DFT results

formula; symmetry; theory; result
BaRh2SnP; I4mm, No. 107; DFT (r2SCAN); "ħω_p 3.39 eV; root-mean-square Fermi velocity 4.89 ×10⁵ m/s; resistivity–mean free path product (ρλ) 22.8 ×10⁻¹⁶ Ω m²; ω_p,min 2.52 eV; maximum plasma frequency 3.75 eV; ρ_0λ along the best axis 19.4 ×10⁻¹⁶ Ω m²"
YPd3Si2; C2/m, No. 12; DFT (r2SCAN); "ħω_p 3.06 eV; root-mean-square Fermi velocity 3.78 ×10⁵ m/s; resistivity–mean free path product (ρλ) 21.5 ×10⁻¹⁶ Ω m²; ω_p,min 2.61 eV; maximum plasma frequency 3.45 eV; ρ_0λ along the best axis 17.6 ×10⁻¹⁶ Ω m²"
Ni2PdSn; Fm-3m, No. 225; DFT (r2SCAN); "ħω_p 6.42 eV; root-mean-square Fermi velocity 6.26 ×10⁵ m/s; resistivity–mean free path product (ρλ) 7.49 ×10⁻¹⁶ Ω m²"
Sr2NiIr2; Immm; DFT (r2SCAN); "ħω_p 5.21 eV; root-mean-square Fermi velocity 7.33 ×10⁵ m/s; resistivity–mean free path product (ρλ) 13.9 ×10⁻¹⁶ Ω m²; ω_p,min 1.26 eV; maximum plasma frequency 7.44 eV; ρ_0λ along the best axis 7.20 ×10⁻¹⁶ Ω m²"
MgNiCu4Zn2; P4/mmm; DFT (r2SCAN); "ħω_p 7.16 eV; root-mean-square Fermi velocity 8.08 ×10⁵ m/s; resistivity–mean free path product (ρλ) 7.98 ×10⁻¹⁶ Ω m²; ω_p,min 6.70 eV; maximum plasma frequency 7.38 eV; ρ_0λ along the best axis 7.67 ×10⁻¹⁶ Ω m²"
Ti6IrSn; Pm-3, No. 200; DFT (r2SCAN); "ħω_p 2.17 eV; root-mean-square Fermi velocity 1.76 ×10⁵ m/s; resistivity–mean free path product (ρλ) 19.8 ×10⁻¹⁶ Ω m²"
VRhPt2; Ama2, No. 40; DFT (r2SCAN); "ħω_p 3.22 eV; root-mean-square Fermi velocity 2.71 ×10⁵ m/s; resistivity–mean free path product (ρλ) 14.7 ×10⁻¹⁶ Ω m²; ω_p,min 2.44 eV; maximum plasma frequency 3.57 eV; ρ_0λ along the best axis 12.3 ×10⁻¹⁶ Ω m²"
La3Pt5Si; Imma, No. 74; DFT (r2SCAN); "ħω_p 2.53 eV; root-mean-square Fermi velocity 3.23 ×10⁵ m/s; resistivity–mean free path product (ρλ) 27.8 ×10⁻¹⁶ Ω m²; ω_p,min 2.20 eV; maximum plasma frequency 2.97 eV; ρ_0λ along the best axis 22.5 ×10⁻¹⁶ Ω m²"
Sr2Ir2Si2B; C2/m; DFT (r2SCAN); "ħω_p 3.32 eV; root-mean-square Fermi velocity 5.30 ×10⁵ m/s; resistivity–mean free path product (ρλ) 25.1 ×10⁻¹⁶ Ω m²; ω_p,min 1.96 eV; maximum plasma frequency 4.67 eV; ρ_0λ along the best axis 13.4 ×10⁻¹⁶ Ω m²"
Pd7Se2; P21/c, No. 14; DFT (r2SCAN); "ħω_p 2.36 eV; root-mean-square Fermi velocity 2.68 ×10⁵ m/s; resistivity–mean free path product (ρλ) 25.5 ×10⁻¹⁶ Ω m²; ω_p,min 2.21 eV; maximum plasma frequency 2.47 eV; ρ_0λ along the best axis 23.9 ×10⁻¹⁶ Ω m²"
Zr5CoPb3; P63/mcm, No. 193; DFT (r2SCAN); "ħω_p 2.75 eV; root-mean-square Fermi velocity 2.78 ×10⁵ m/s; resistivity–mean free path product (ρλ) 20.2 ×10⁻¹⁶ Ω m²; ω_p,min 1.59 eV; maximum plasma frequency 4.20 eV; ρ_0λ along the best axis 9.35 ×10⁻¹⁶ Ω m²"
ScMg8Au6; R-3; DFT (r2SCAN); "ħω_p 3.79 eV; root-mean-square Fermi velocity 5.55 ×10⁵ m/s; resistivity–mean free path product (ρλ) 20.9 ×10⁻¹⁶ Ω m²; ω_p,min 3.49 eV; maximum plasma frequency 3.93 eV; ρ_0λ along the best axis 19.9 ×10⁻¹⁶ Ω m²"
Ba4Pd2Pt; I-42d, No. 122; DFT (r2SCAN); "ħω_p 1.84 eV; root-mean-square Fermi velocity 3.37 ×10⁵ m/s; resistivity–mean free path product (ρλ) 54.2 ×10⁻¹⁶ Ω m²; ω_p,min 1.81 eV; maximum plasma frequency 1.89 eV; ρ_0λ along the best axis 51.1 ×10⁻¹⁶ Ω m²"
TiTaIn2; P4/mmm, No. 123; DFT (r2SCAN); "ħω_p 3.43 eV; root-mean-square Fermi velocity 4.21 ×10⁵ m/s; resistivity–mean free path product (ρλ) 19.8 ×10⁻¹⁶ Ω m²; ω_p,min 2.53 eV; maximum plasma frequency 3.80 eV; ρ_0λ along the best axis 16.8 ×10⁻¹⁶ Ω m²"
Ta4FeAl; P4/mcc, No. 124; DFT (r2SCAN); "ħω_p 1.76 eV; root-mean-square Fermi velocity 1.71 ×10⁵ m/s; resistivity–mean free path product (ρλ) 29.2 ×10⁻¹⁶ Ω m²; ω_p,min 1.67 eV; maximum plasma frequency 1.80 eV; ρ_0λ along the best axis 27.7 ×10⁻¹⁶ Ω m²"
Sr2Ca5Sn3N2; Cmmm; DFT (r2SCAN); "ħω_p 1.31 eV; root-mean-square Fermi velocity 4.39 ×10⁵ m/s; resistivity–mean free path product (ρλ) 136 ×10⁻¹⁶ Ω m²; ω_p,min 0.42 eV; maximum plasma frequency 1.78 eV; ρ_0λ along the best axis 74.4 ×10⁻¹⁶ Ω m²"
Zr2PbC; P63/mmc, No. 194; DFT (r2SCAN); "ħω_p 4.89 eV; root-mean-square Fermi velocity 6.53 ×10⁵ m/s; resistivity–mean free path product (ρλ) 14.1 ×10⁻¹⁶ Ω m²; ω_p,min 2.74 eV; maximum plasma frequency 5.66 eV; ρ_0λ along the best axis 10.7 ×10⁻¹⁶ Ω m²"
Ba3Pd8Bi; R3m, No. 160; DFT (r2SCAN); "ħω_p 1.97 eV; root-mean-square Fermi velocity 2.30 ×10⁵ m/s; resistivity–mean free path product (ρλ) 32.5 ×10⁻¹⁶ Ω m²; ω_p,min 1.14 eV; maximum plasma frequency 2.28 eV; ρ_0λ along the best axis 25.3 ×10⁻¹⁶ Ω m²"
Tl3AmS3; P21/m, No. 11; r2SCAN+rVV10; "ħω_p 1.04 eV; root-mean-square Fermi velocity 1.76 ×10⁵ m/s; resistivity–mean free path product (ρλ) 89.5 ×10⁻¹⁶ Ω m²; ω_p,min 0.37 eV; maximum plasma frequency 1.70 eV; ρ_0λ along the best axis 34.9 ×10⁻¹⁶ Ω m²"
TmCo3B2; P6/mmm; DFT (r2SCAN); "ħω_p 3.49 eV; root-mean-square Fermi velocity 3.79 ×10⁵ m/s; resistivity–mean free path product (ρλ) 16.9 ×10⁻¹⁶ Ω m²; ω_p,min 2.70 eV; maximum plasma frequency 4.70 eV; ρ_0λ along the best axis 10.0 ×10⁻¹⁶ Ω m²"
Cr3Se3S; Cm, No. 8; DFT (r2SCAN); "ħω_p 1.55 eV; root-mean-square Fermi velocity 2.57 ×10⁵ m/s; resistivity–mean free path product (ρλ) 59.3 ×10⁻¹⁶ Ω m²; ω_p,min 1.19 eV; maximum plasma frequency 1.80 eV; ρ_0λ along the best axis 47.2 ×10⁻¹⁶ Ω m²"
Sr4Sb3; I-43d, No. 220; r2SCAN+rVV10; "ħω_p 1.76 eV; root-mean-square Fermi velocity 2.18 ×10⁵ m/s; resistivity–mean free path product (ρλ) 39.1 ×10⁻¹⁶ Ω m²"
ScNi15Ge4; P4/mmm, No. 123; DFT (r2SCAN); "ħω_p 2.11 eV; root-mean-square Fermi velocity 1.80 ×10⁵ m/s; resistivity–mean free path product (ρλ) 23.2 ×10⁻¹⁶ Ω m²; ω_p,min 1.59 eV; maximum plasma frequency 2.33 eV; ρ_0λ along the best axis 19.2 ×10⁻¹⁶ Ω m²"
La6Si7Br3; Pmmn, No. 59; DFT (r2SCAN); "ħω_p 1.70 eV; root-mean-square Fermi velocity 3.41 ×10⁵ m/s; resistivity–mean free path product (ρλ) 63.2 ×10⁻¹⁶ Ω m²; ω_p,min 0.23 eV; maximum plasma frequency 2.63 eV; ρ_0λ along the best axis 27.8 ×10⁻¹⁶ Ω m²"
Ce6PuCoTl2; Fm-3m, No. 225; DFT (r2SCAN); "ħω_p 2.50 eV; root-mean-square Fermi velocity 2.33 ×10⁵ m/s; resistivity–mean free path product (ρλ) 19.6 ×10⁻¹⁶ Ω m²"
ordered Hf0.5Ti1.5Rh3; P21/m, No. 11; DFT (r2SCAN); "ħω_p 2.66 eV; root-mean-square Fermi velocity 2.64 ×10⁵ m/s; resistivity–mean free path product (ρλ) 20.4 ×10⁻¹⁶ Ω m²; ω_p,min 2.46 eV; maximum plasma frequency 2.80 eV; ρ_0λ along the best axis 18.0 ×10⁻¹⁶ Ω m²"
BaGa2Al2; I4/mmm; DFT (r2SCAN); "ħω_p 3.71 eV; root-mean-square Fermi velocity 6.89 ×10⁵ m/s; resistivity–mean free path product (ρλ) 26.4 ×10⁻¹⁶ Ω m²; ω_p,min 2.41 eV; maximum plasma frequency 4.21 eV; ρ_0λ along the best axis 21.2 ×10⁻¹⁶ Ω m²"
MgPd2Bi; Fm-3m, No. 225; DFT (r2SCAN); "ħω_p 5.16 eV; root-mean-square Fermi velocity 7.45 ×10⁵ m/s; resistivity–mean free path product (ρλ) 14.3 ×10⁻¹⁶ Ω m²"
Ca5InGa2; I4/mcm; DFT (r2SCAN); "ħω_p 2.27 eV; root-mean-square Fermi velocity 3.30 ×10⁵ m/s; resistivity–mean free path product (ρλ) 33.6 ×10⁻¹⁶ Ω m²; ω_p,min 2.12 eV; maximum plasma frequency 2.55 eV; ρ_0λ along the best axis 28.9 ×10⁻¹⁶ Ω m²"
Ti5Rh6Ga; Immm, No. 71; DFT (r2SCAN); "ħω_p 3.32 eV; root-mean-square Fermi velocity 3.08 ×10⁵ m/s; resistivity–mean free path product (ρλ) 15.8 ×10⁻¹⁶ Ω m²; ω_p,min 1.74 eV; maximum plasma frequency 4.84 eV; ρ_0λ along the best axis 8.22 ×10⁻¹⁶ Ω m²"
Sr8SbP4; C2/m, No. 12; r2SCAN+rVV10; "ħω_p 0.81 eV; root-mean-square Fermi velocity 3.03 ×10⁵ m/s; resistivity–mean free path product (ρλ) 238 ×10⁻¹⁶ Ω m²; ω_p,min 0.77 eV; maximum plasma frequency 0.88 eV; ρ_0λ along the best axis 191 ×10⁻¹⁶ Ω m²"
BaZnSb2; Pnma, No. 62; r2SCAN+rVV10; "ħω_p 0.92 eV; root-mean-square Fermi velocity 3.67 ×10⁵ m/s; resistivity–mean free path product (ρλ) 268 ×10⁻¹⁶ Ω m²; ω_p,min 0.64 eV; maximum plasma frequency 1.13 eV; ρ_0λ along the best axis 235 ×10⁻¹⁶ Ω m²"